{"compound": "scandium selenide (ScSe₂)", "space_group": "P-1", "system": "two-dimensional crystal, 1L", "method": "r2SCAN+D3(BJ)", "average electron effective mass [m_e]": 0.93}
{"compound": "strontium calcium magnesium phosphide (SrCaMgP₂)", "space_group": "Cmc2₁", "method": "r²SCAN", "average electron effective mass [m_e]": 0.37}
{"compound": "potassium indium chloride (K₄InCl₅)", "space_group": "I4/m", "method": "r2SCAN+D3(BJ)", "average electron effective mass [m_e]": 0.64}
{"compound": "AlGeTe₃", "space_group": "P-31m", "system": "two-dimensional crystal, 2-layer stack", "method": "PBEsol+D3(BJ)", "remark": "doubtful", "average electron effective mass [m_e]": 0.09}
{"compound": "FrCsTeCl6", "space_group": "F-43m", "method": "MS2", "average electron effective mass [m_e]": 0.73}
{"compound": "In₃P₂As", "space_group": "Pmm2", "method": "r²SCAN", "average electron effective mass [m_e]": 0.05}
{"compound": "SnTaNbO6", "space_group": "Cm", "method": "GGA-PBEsol", "average electron effective mass [m_e]": 0.97}
{"compound": "AgCd2AlTe4", "space_group": "I-42m", "method": "r²SCAN", "average electron effective mass [m_e]": 0.12}
{"compound": "As4O2SeS3", "space_group": "Cm", "method": "r2SCAN+D3(BJ)", "average electron effective mass [m_e]": 0.46}
{"compound": "Ga2AlAsSe3", "space_group": "Cm", "method": "WC", "remark": "doubtful: the gap is so narrow that the bands may be inverted", "average electron effective mass [m_e]": 0.09}
{"compound": "calcium lanthanum hafnium oxide (CaLa₂HfO₆)", "space_group": "P2₁/c", "method": "r²SCAN", "average electron effective mass [m_e]": 2.13}
{"compound": "Ge3Se5O", "space_group": "P1", "method": "GGA-PBEsol", "average electron effective mass [m_e]": 0.63}
{"compound": "Ag₃PTe₂S₂", "space_group": "Pc", "method": "r²SCAN", "average electron effective mass [m_e]": 0.23}
{"compound": "Be₂Zn₃SSe₄", "space_group": "Cm", "method": "r²SCAN", "average electron effective mass [m_e]": 0.19}
{"compound": "CuAgCd4Ga2Se8", "space_group": "Pm", "method": "r²SCAN", "average electron effective mass [m_e]": 0.09}
{"compound": "TiTeSe₄O₁₂", "space_group": "P-1", "method": "GGA-PBEsol", "average electron effective mass [m_e]": 1.40}